Calculated properties

## diamond:B (Fd-3m host, 0.781% B occupancy of the C sites, 1.4×10²¹ dopants per cm³), periodically repeated neutral dopants, lattice constants fixed at the undoped r2SCAN values, no SOC
r2SCAN meta-GGA results
remark: not checked against measurements
doped-to-undoped band velocity ratio at the Fermi surface, corrected for supercell band folding: 0.96
fraction of spectral weight remaining in the unfolded band at the Fermi surface (FS): 90 %
B contribution to the band at the Fermi level: 3.8 %
wavefunction weight of the undoped band on the replaced atom at k_F: 0.8 %

## wurtzite-phase CdS (P6_3mc) with an In concentration of 2.8×10²⁰ cm⁻³ (1.39% of the Cd sites), neutral dopants in a periodic supercell, lattice constants fixed at the undoped r2SCAN+rVV10 values, without SOC
TASK on r2SCAN geometries results
remark: not checked against measurements
doped-to-undoped band velocity ratio at the Fermi surface, corrected for supercell band folding: 0.89
fraction of spectral weight remaining in the unfolded band at the Fermi surface (FS): 75 %
In contribution to the band at the Fermi level: 12 %
wavefunction weight of the undoped band on the replaced atom at k_F: 0.7 %